First-principles data

Ca5Tl4Sn in P4/mmm was studied in AM05 (remark: doubtful: it includes the strain energy of another functional's geometry), where its formation energy per atom equals -0.49 eV atom⁻¹. FeCu₃C₆N₆ in P3̄1m (using the FeAg₃C₆N₆ cell parameters) was studied in WC, where its density of states within about 0.4 eV of the Fermi energy equals 0.469 states/eV per atom, its degree of spin polarisation around EF equals -46.18 % and its largest local magnetic moment (spin contribution) equals 0.677 μB. L21 TiCo₂Al was studied in DFT (PBEsol), where its volume equals 11.9 Å3/atom. Within MACE-MPA-0 (machine-learned potential), SrFe₇O₁₂ in Im3̄ is found to have a bulk modulus B0 of 155 GPa. D022 NbNi₃ was studied in SOGGA11, where its calculated bandgap equals 0.00 eV. Sn₅Se₆ in R3̄m (biaxially strained by -1% in the (0001) plane) was studied in r2SCAN+rVV10, where its length of lattice vector a equals 4.067 Å, its unit cell dimension c equals 60.89 Å, its D_calc equals 6.097 g/cm3, its mean nearest-neighbour distance equals 2.829 Å, its smallest first-neighbour distance of tin equals 2.758 Å and its distance from tin to the furthest atom in its first coordination sphere equals 3.154 Å. Within r2SCAN+rVV10, Ni₅InP in P4/mmm is found to have a density of states within about 0.2 eV of the Fermi energy of 0.213 states/eV per atom. Cd3SnS3Se in P4/mmm (on the lattice of Cd3ZnS3Se) was studied in WC, where its calculated bandgap equals 0.00 eV. Sc6Ru3Rh2 in Immm was studied in PET-OMat-S (machine-learned potential), where its G_VRH equals 36.89 GPa, its Young's modulus (Voigt–Reuss–Hill average) equals 99.88 GPa, its Poisson's ratio νH in the Hill approximation equals 0.354, its polycrystalline longitudinal sound velocity equals 4.990 km s⁻¹, its vt (polycrystal) equals 2.375 km s⁻¹ and its Debye temperature from elastic constants equals 303.6 K. Within AM05, Ag₂FeCuAs₂O₈ in P4̄ is found to have a largest local magnetic moment (spin contribution) of 3.669 μB. Within HSE06+D3, C6H6TlIO2 in P-1 (on the lattice of C6H6AlIO2) is found to have a calculated minimum direct band gap of 3.970 eV and a mh* (harmonic average over directions) of 2.605 m_0. Within MACE-MPA-0 (machine-learned potential), Au₂InSn in Pmmn (initial symmetry P21/m) is found to have a formation energy per atom of -0.21 eV atom⁻¹. Within MS-B86bl, MgRh5P in P4/mmm (on the lattice of MgPt5P) is found to have a density of states within about 0.2 eV of the Fermi energy of 0.947 states/eV per atom. BaLi₂GeSSe₃ in P1 was studied in DFT (PBEsol) (remark: doubtful: it relaxed to a cell whose proportions differ from the given one's by over 8%), where its conduction-band effective mass equals 0.38 m_0. SnPt2S3Se3 in P3m1 was studied in DD-RSH-CAM+SOC, where its calculated bandgap equals 1.15 eV. Within r2SCAN meta-GGA, Hf₃Ta₄TiSi₄ in Amm2 (biaxially strained by +2% in the (001) plane) is found to have a distance from tantalum to the furthest atom in its first coordination sphere of 3.407 Å and a strain component in the direction normal to (001) of -1.105 %. ordered GaSb₀.₅As₀.₅ in Pmn2₁ was studied in r2SCAN meta-GGA, where its volume equals 25.7 Å3/atom. Cs3RbSe2 in P-4m2 was studied in optB88-vdW, where its volume equals 47.6 Å3/atom. Within r2SCAN+D3(BJ), tetraphosphorus nonasulfide in P2₁/c (+1% axial strain in the [100] direction) is found to have a distance from sulfur to the furthest atom in its first coordination sphere of 2.117 Å. Ag₃Pd₃Sn₂ in R3m was studied in DFT (PBEsol), where its volume equals 16.7 Å3/atom. Within SevenNet-l3i5 (machine-learned potential), CoAgNi6 in P2/m is found to have a G_VRH of 72.55 GPa, a Young's modulus (Voigt–Reuss–Hill average) of 195.0 GPa, a Poisson's ratio νH in the Hill approximation of 0.344, a polycrystalline longitudinal sound velocity of 5.775 km s⁻¹, a vt (polycrystal) of 2.815 km s⁻¹ and a Debye temperature from elastic constants of 414.0 K. Within GAM, MgHf₂Ni₄Al in P3̄m1 is found to have a density of states within about 0.4 eV of the Fermi energy of 0.656 states/eV per atom. Within r2SCAN meta-GGA, W5Cu in C2/m is found to have a volume of 15.5 Å3/atom. Mn₂Ge in P6₃/mmc (opposite spins on successive (112̄0) layers) was studied in DFT-LDA (remark: doubtful: it includes the strain energy of another functional's geometry), where its E − EFM (FM-initialized reference) equals 11.37 meV per Mn atom.